Computed values

Within r²SCAN, a substitutional N dopant paired with a substitutional N dopant in diamond cubic Si (space group Fd-3m, No. 227) (charge 0, D3d symmetry) is found to have a mean distance from N to 3 Si neighbours (for the other of the defect's two N, 64-site cell, one k-point) of 1.839 Å, a mean distance from N to 3 Si neighbours (for one of the defect's two N, 64-site cell, one k-point) of 1.839 Å and a net spin moment of 0 μB.
A substitutional N impurity at the C site paired with a vacancy on the C sublattice in 4H-SiC (space group P6_3mc, No. 186) (4H polytype, charge 0, Cs symmetry) was studied in r²SCAN, where its mean distance from N to 3 Si neighbours (for the defect's N) equals 1.802 Å and its net spin moment equals 1 μB.